Computed values

| crystal | space group | theory | remark | result |
|---|---|---|---|---|
| Mn2Fe3Ni3 | No. 160 | DFT-r2SCAN | - | E_f -0.1 eV per atom |
| Ag3AuGa4Te8 | No. 81 | r²SCAN+rVV10 | - | compression modulus 51 GPa |
| orthorhombic CuTa2O6 | - | r²SCAN+U | - | shear elastic modulus 104 GPa; Young's modulus of elasticity 264 GPa |
| (101)-oriented MgZnB24C4 surface | No. 44 | DFT-r2SCAN | may be polar | specific surface energy 2.3 J/m² |
| Tb2BeAl2B7 | Amm2 | DFT-r2SCAN | - | cell volume per atom 11 Å³ per atom |
| BaRe2Os4B2 | No. 139 | BEEF-vdW | - | E_f 0.0 eV per atom |
| InSn2SbO8 | No. 15 | DFT-r2SCAN | - | E_f -1.8 eV per atom |
| Ta4OsSb4 | I4/m | r²SCAN+rVV10 | - | magnetic moment 0.0 μB/atom |